formula & symmetry & theory & remark & mixing energy relative to SnGeSi$_{10}$ and PbGeSi$_{10}$ in the Cm structure [meV/atom] \\
\hline
SnPbGe$_2$Si$_{20}$ & #1 & HSE06 & doubtful: it includes the strain energy of another functional's geometry & -0.085 \\